Calculated properties

With HSE06 on r2SCAN geometries, we obtain for an O atom (bonded to 1 Ga and 2 Zn; to 2 Ga and 1 Zn without the defect; 3.50 Å from the defect) at an O vacancy holding one H (charge +1; as H on metal; the missing O was bonded to 2 In, 1 Ga and 1 Zn; nearest metals Ga at 1.8 Å, In at 2.2 Å, In at 2.6 Å, Zn at 3.6 Å and Zn at 3.7 Å) in low-density a-InGaZnO4 model with ρ = 5.53 g·cm⁻³ (remark: such values missed their lab check; a learned potential made the glass; includes a lasting rearrangement of the glass) a ¹⁷O NMR quadrupolar coupling parameter C_Q of 4.16 MHz.